Computed values

Formula & Space group & System & Functional & Remark & Result \\
\hline
hilgardite-1A (Ca$_{2}$B$_{5}$O$_{9}$Cl·H$_{2}$O) & P1 & negative charge carriers (e⁻) & HSE06 with spin–orbit coupling & - & thermoelectric power at 600 K and a carrier density of 1e+18 cm⁻³ -512 μV/K; thermoelectric power at 600 K and a carrier density of 1e+19 cm⁻³ -316 μV/K; thermoelectric power at 600 K and a carrier density of 1e+20 cm⁻³ -137 μV/K \\
Sr7Sn(BO3)6 & R-3 & electrons & r2SCAN with spin–orbit coupling & - & thermoelectric power at 900 K and a carrier density of 1e+18 cm⁻³ -580 μV/K; thermoelectric power at 900 K and a carrier density of 1e+19 cm⁻³ -383 μV/K; thermoelectric power at 900 K and a carrier density of 1e+20 cm⁻³ -194 μV/K; thermoelectric power at 900 K and a carrier density of 1e+21 cm⁻³ -40 μV/K \\
Ti6Ge5 & Ibam & at 600 K & r²SCAN & - & cubic-to-harmonic force ratio in percent at classical thermal displacements 19; four-phonon scattering as a percentage of all scattering of heat-carrying phonons 12; percentage of lattice thermal conductivity from wave-like tunnelling 14 \\
ZnBe3O4 & I-42m & - & r²SCAN & - & specific heat capacity at constant volume c$_{V}$ (T = 298 K) 0.757 J/(g K) \\
ordered BaSe$_{1.5}$S$_{0.5}$ & P1 & - & r2SCAN+rVV10 & without LO-TO splitting & highest Γ-point phonon frequency 356 cm⁻¹ \\
GeSe2 & Fdd2 & - & r2SCAN with spin–orbit coupling & The holes are so heavy that they may hop rather than move in bands, which the calculation assumes & undoped electrical conductivity over relaxation time at 900 K 0.00014 ×10¹⁸ per Ω m s \\
YPt2Sn & P63/mmc & - & r²SCAN & - & resistivity ρ at 300 K 17.0 uOhm cm \\
orthorhombic ZnAs & - & - & r²SCAN & - & per-axis rms displacement of Zn atoms from equilibrium at 298 K 0.111 Å; per-axis rms displacement of As atoms from equilibrium at 298 K 0.087 Å \\